reactant complex of the gas-phase reaction Mo(cyclo[CH2CHCHCHCHCHCH])(CO)2 + B(OH)(OSiH3)2 → MoH(cyclo[CH2CHCHCHCHCHCH])(OB(OSiH3)2)(CO)2, singlet; second reactant: a molecular model of boron's hydroxyl; surface modeled: silica
functional: PW6B95-D3(BJ)//ωB97X-D3(BJ)
remark: not checked against measurements
enthalpy at 298 K relative to the separated reactants: -111.8 kJ/mol

reactant complex of the gas-phase reaction Mo(cyclo[CH2CHCHCHCHCHCH])(CO)2 + C6H5OH → MoH(cyclo[CH2CHCHCHCHCHCH])(OC6H5)(CO)2, singlet; second reactant: a molecular model of a phenolic hydroxyl; surface modeled: an oxidised carbon mask, or a resist
functional: PBE0-D3(BJ)//ωB97X-D3(BJ)
remark: not checked against measurements
enthalpy at 298 K relative to the separated reactants: -81.8 kJ/mol

reactant complex of the gas-phase reaction Al(CH3CH(CH3)O)(CH3)2 + cyclo[OSiH2OSiH2] → Al(OSiH2OSiH2OCH(CH3)2)(CH3)2, singlet; second reactant: a molecular model of a siloxane ring of two Si; surface modeled: silica
functional: r2SCAN-D4//ωB97X-D3(BJ)
remark: not checked against measurements
enthalpy at 298 K relative to the separated reactants: -94.7 kJ/mol

reactant complex of the gas-phase ligand exchange Ni(tmeda)Cl2 + AlH3 → NiH(tmeda)Cl + AlH2Cl, triplet; tmeda: tetramethylethylenediamine
functional: ωB97M-V//ωB97X-D3(BJ)
remark: not checked against measurements
enthalpy at 298 K relative to the separated reactants: -93.1 kJ/mol

the reactant complex of the gas-phase reaction Si(CH3)2(N(CH3)2)2 + Si(OH)2(OSiH3)2 → Si(CH3)2(N(CH3)2)(OSi(OH)(OSiH3)2) + HN(CH3)2, singlet; second reactant: a molecular model of a geminal silanol; surface modeled: silica
functional: PBE0-D3(BJ)//ωB97X-D3(BJ)
remark: not checked against measurements
enthalpy at 298 K relative to the separated reactants: -52.8 kJ/mol

intermediate formed when GaF3 undergoes gas-phase ligand exchange with BH3 to yield GaHF2 and BH2F, singlet, with both the reactant and the product bonds
functional: r2SCAN-D4//ωB97X-D3(BJ)
remark: not checked against measurements
enthalpy at 298 K relative to the separated reactants: -115.7 kJ/mol

product complex of the gas-phase reaction Si(CH3)3(NHSi(CH3)3) + HOSiH2OSiH2OH → Si(CH3)3(OSiH2OSiH2OH) + Si(CH3)3(NH2), singlet; path: proton relay through the neighboring OH; second reactant: a molecular model of a pair of neighbouring silanols; surface modeled: silica
functional: ωB97M-V//ωB97X-D3(BJ)
remark: not checked against measurements
enthalpy at 298 K relative to the separated reactants: -101.6 kJ/mol

the reactant complex of the gas-phase protolysis NiCl2 + N2H4 → Ni(NH2NH)Cl + HCl, triplet
functional: PBE0-D3(BJ)//ωB97X-D3(BJ)
remark: not checked against measurements
enthalpy at 298 K relative to the separated reactants: -132.7 kJ/mol

reactant complex of the gas-phase ligand exchange Si(CH3)3(N(CH3)2) + BH3 → SiH(CH3)3 + BH2N(CH3)2, 2S+1 = 1
functional: r2SCAN-D4//ωB97X-D3(BJ)
remark: not checked against measurements
enthalpy at 298 K relative to the separated reactants: -144.9 kJ/mol

the product complex of the gas-phase reaction Hf(CH3)2Cp2 + Si(NH2)4 → Hf(NHSi(NH2)3)(CH3)2Cp + CpH, singlet; second reactant: a molecular model of an amino group; surface modeled: silicon nitride
functional: PBE0-D3(BJ)//ωB97X-D3(BJ)
remark: not checked against measurements
enthalpy at 298 K relative to the separated reactants: 18.3 kJ/mol

reactant complex of the gas-phase abstraction Ru(EtCp)2 + CH3 → Ru(cyclo[C(CH2CH2)CHCHCHCH])(EtCp) + CH4, spin doublet
functional: r2SCAN-D4//ωB97X-D3(BJ)
remark: not checked against measurements
enthalpy at 298 K relative to the separated reactants: -2.8 kJ/mol

product complex of the gas-phase reaction Hf(CH3O)3Cp + HOSiH2OSiH2OH → Hf(OSiH2OSiH2OH)(CH3O)2Cp + CH3OH, singlet; path: direct proton transfer from the second OH; second reactant: a molecular model of a pair of neighbouring silanols; surface modeled: silica
functional: ωB97M-V//ωB97X-D3(BJ)
remark: not checked against measurements
enthalpy at 298 K relative to the separated reactants: -103.4 kJ/mol

intermediate of the gas-phase reaction RuCp2 + Si(NH2)4 → Ru(NH2)Cp + Si(NH2)3(cyclo[CHCHCHCHCH]), singlet, with both the old and the new bonds; second reactant: a molecular model of an amino group; surface modeled: silicon nitride
functional: ωB97M-V//ωB97X-D3(BJ)
remark: not checked against measurements
enthalpy at 298 K relative to the separated reactants: 190.5 kJ/mol

reactant complex of the gas-phase reaction Hf(N(CH3)2)3Cp + HOSiH2OSiH2OH → Hf(OSiH2OSiH2OH)(N(CH3)2)3 + CpH, singlet; path: proton relay through the neighboring OH; second reactant: a molecular model of a pair of neighbouring silanols; surface modeled: silica
functional: PBE0-D3(BJ)//ωB97X-D3(BJ)
remark: not checked against measurements
enthalpy at 298 K relative to the separated reactants: -77.1 kJ/mol

initial complex of CrO2Cl2 with AlH3 on the gas-phase ligand-exchange pathway to CrH(O)2Cl + AlH2Cl, 2S+1 = 1
functional: PW6B95-D3(BJ)//ωB97X-D3(BJ)
remark: not checked against measurements
enthalpy at 298 K relative to the separated reactants: -47.1 kJ/mol

intermediate of the gas-phase ligand exchange Ir(MeCp)(chd) + AlH3 → IrH(chd) + AlH2(MeCp), singlet, with both the old and the new bonds; chd: 1,3-cyclohexadiene
functional: PW6B95-D3(BJ)//ωB97X-D3(BJ)
remark: not checked against measurements
enthalpy at 298 K relative to the separated reactants: -83.1 kJ/mol